Calculated properties

RbCuO2 [Cmcm]; r2SCAN+rVV10; crystal density 3.98 g/cm^3; E_coh per atom 3.82 eV atom⁻¹
Li4Mo3S5 [P-1, no. 2]; HSE06; calculated smallest direct band-gap energy E_g,dir 2.44 eV; calculated E_g^SOC 2.33 eV
Sc2Co21B6 [Fm-3m, no. 225]; r2SCAN; enthalpy of formation -0.19 eV atom⁻¹
LaZr2N3 [P63/mmc]; r2SCAN; average volume per atom 13.7 Å3/atom
RbKCuP [Pnma, no. 62]; HSE06; calculated smallest direct band-gap energy E_g,dir 1.74 eV; calculated E_g^SOC 1.74 eV
CaCu16In8B7Se31Br [P1, no. 1]; r2SCANh; enthalpy of formation -0.45 eV atom⁻¹
Mg2TeSe [P6_3/mmc, no. 194]; r2SCAN+rVV10; average volume per atom 23.1 Å3/atom
Hf3AlB4 [P-6m2, no. 187]; r2SCAN; enthalpy of formation -0.89 eV atom⁻¹
Ag8PbMg16ZnGa6S32 [P-42m, no. 111], (201) facet; r2SCAN; surface energy σ 0.62 J m-2
tungsten(IV) oxide [P4_2/mnm, no. 136]; r2SCAN+U; calculated bandgap energy 0.00 eV
La3InO6 [P21/c], (112) surface; r2SCAN; surface energy σ 0.90 J m-2
Mg14NiSn16SiP32 [P1, no. 1]; r2SCANh; average volume per atom 24.3 Å3/atom
Ca5Au2Sb [I4/mcm, no. 140], (112) facet; r2SCAN; workfunction 2.66 eV
Sn7O8 [F-43m, no. 216]; r2SCAN; average volume per atom 21.4 Å3/atom
Mn5Al8 [C2/m, no. 12]; r2SCAN; enthalpy of formation -0.29 eV atom⁻¹; vs measured: Mn5Al8 (R3m): formation enthalpy = -40.8 kcal/mol, or -0.136 eV/atom (298 K)
Ni8Al2O11 [P-3m1, no. 164], (0001) facet; r2SCAN+U; surface energy σ 0.09 J m-2
Mg14SnSe16 [I4/mmm, no. 139], silver interstitial (Ag_i); r2SCAN+rVV10; effective volume of one added silver atom 8.0 Å^3; change in the cell's net magnetic moment due to a single silver interstitial 0.67 Bohr magnetons
Sc5Ti4N7 [C2/m, no. 12], isolated O solute atom; r2SCAN; ΔH_sol(O on N site) -6.48 eV; ΔH_sol(O on N site) at saturation 0.53 eV; relaxation volume of O on the N site -1.1 Å^3
Li2TaO3 [Immm, no. 71]; r2SCAN; average volume per atom 9.1 Å3/atom
Rb3La2AuS4 [P2/m, no. 10]; r2SCAN; enthalpy of formation -1.79 eV atom⁻¹
Rb2CaSiO4 [Pca21], (012) surface; r2SCAN; surface energy σ 0.53 J m-2
Ba2CaB2N4 [P2_1/c, no. 14], (101) facet; r2SCAN+rVV10; IP 3.14 eV
K2MgTiO4 [I-4, no. 82]; derived from HSE06, and from the study of self-trapping (r2SCAN, with the carrier's self-interaction removed), with any spin-orbit correction; calculated E_g (incl. any SOC shift) − STH level depth 3.78 eV
Ti22N29 [C2/m]; r2SCAN; average volume per atom 10.6 Å3/atom
SrTaO3 [Pnma, no. 62], (100) facet; r2SCAN; workfunction 3.20 eV
Li3In17N18 [Pm, no. 6]; HSE06; calculated bandgap energy 0.81 eV
Mg3Ge3V2O12 [I2_12_12_1, no. 24], ion: Cu, by: interstitial, directions: 1; a search for hops corrected in HSE06 (with a learned potential, which alone relaxed some or all structures); HSE06-calculated migration energy E_m of Cu_i along the easiest route 3.17 eV
zircon-type yttrium vanadate, neutral vacancy on the oxygen sublattice (v_O); r2SCAN; vacancy-induced Δμ_tot 0.00 Bohr magnetons
Nb3AlSi2Sb3 [Pmmn, no. 59]; r2SCAN+rVV10; enthalpy of formation -0.45 eV atom⁻¹
ZnNiP2S6 [P2/m, no. 10]; r2SCAN+rVV10; barrier height for layer gliding 1.24 meV Å⁻²
VGaGe [Fdd2, no. 43]; r2SCAN; crystal density 7.27 g/cm^3; energy relative to competing phases 98 meV/atom; E_coh per atom 3.98 eV atom⁻¹; density of states at the Fermi level 0.30 per eV per atom
Ba8Sr7Pb(O2)16 [P1, no. 1]; r2SCAN; enthalpy of formation -1.98 eV atom⁻¹